Calculated properties

transition-state theory on r²SCAN+rVV10 gives the reaction [C5H4N]* + HfI4 → I* + [C5H4N]HfI3* at a full inhibitor layer of pyridine (bound by pyridine → C5H4N* + ½ H2; 4.7 per nm²), less one molecule per cell, on bare (110) face of tungsten (1.48 nm² slab cell, gas phase at 10 Pa) (remark: not checked against measurements; from a constrained structure, not a true saddle; the top may be a constrained point on the way into the layer; with estimated vibrations) a log10 of the prefactor of the reaction from the adsorbed state in s⁻¹ (250 °C) of 13.1 and a log10 of the rate constant of the reaction from the adsorbed state in s⁻¹ (250 °C) of 4.4. PBE0-D3(BJ)//ωB97X-D3(BJ) predicts that dissociative ionization of gas-phase ZnFI by electron impact to give ZnI⁺ + F + 2e⁻ (remark: not checked against measurements) has a thermochemical threshold energy at 0 K of 13.27 eV. DFT-HSE06 gives molybdenum incorporated on the lithium sublattice in ferroelectric lithium niobate (remark: less sure for a partly filled d or f shell; an unsure finite-size correction; a charge may not be stable; the host's gap is unsure) a transition level above valence band (+5/+4) of 2.70 eV and a transition level below conduction band (+5/+4) of 2.53 eV. scalar-relativistic r²SCAN predicts that the isolated neutral Cu–Ba diatomic system (lowest-lying state found, central collision (b = 0), energy in the centre-of-mass frame) (remark: not checked against measurements) has a distance of closest approach (at 1000 eV) of 0.642 Å and a distance of closest approach (at 3000 eV) of 0.4592 Å. r²SCAN + spin-orbit coupling + Boltzmann transport with a constant mean free path predicts that ScRu3C (Pm-3m) (r2SCAN structure) (remark: not checked against measurements) has a transverse orbital magnetoresistance Δρ/ρ (averaged over three axes, with field times mean free path at 100 T nm) of 0.55 %, a transverse orbital magnetoresistance Δρ/ρ (averaged over three axes, with field times mean free path at 1000 T nm) of 27 %, a longitudinal orbital magnetoresistance Δρ/ρ (averaged over three axes, with field times mean free path at 100 T nm) of 0.053 % and a longitudinal orbital magnetoresistance Δρ/ρ (averaged over three axes, with field times mean free path at 1000 T nm) of 0.94 %. r²SCAN+rVV10 predicts that an inhibitor layer of aniline (bound by aniline → C6H6N* + ½ H2) on bare (111) face of copper (grafting density 0.7 molecules/nm², 1.48 nm² simulation cell) has a work function of 4.31 eV. r²SCAN+rVV10 predicts that wurtzite AlN with In on 8.33% of the cation sites, with the dopants filling adjacent basal planes in turn (stress-free, Al44In4N48 cell) has a mean Born effective charge of Al (perpendicular to c) of 2.54 e, a mean Born effective charge of Al (along c) of 2.71 e, a mean Born effective charge of In (perpendicular to c) of 2.62 e, a mean Born effective charge of In (along c) of 2.66 e, a mean Born effective charge of N (perpendicular to c) of -2.55 e and a mean Born effective charge of N (along c) of -2.70 e. r²SCAN+rVV10//rev-vdW-DF2 gives the reaction Ni(CH2CHCH2)Cp(g) + SiH4(g) → NiSi(s) + 8/5 CpH(g) + 11/5 H2(g) (remark: this method missed its lab check, putting depositions too far uphill) an electronic reaction energy of -1.24 eV, a reaction free energy with each gas at 1 bar (200 °C) of -2.33 eV, a reaction free energy with each gas at 1 bar (300 °C) of -2.53 eV and a reaction free energy with each gas at 1 bar (400 °C) of -2.74 eV.